Q: What does r²SCAN give for CdHgS2 in C2, no. 5 ((010) biaxial strain, ε = +1.2%)?
A: The out-of-plane strain normal to (010) is -0.940 %.

Task: estimate the HSE06 result for monoclinic wolframite-type CuWO4 in P2/c (+3% biaxial strain in the (010) plane) (remark: not the ground state; doubtful: two programs disagree under PBEsol).
Answer: out-of-plane strain normal to (010) -2.248 %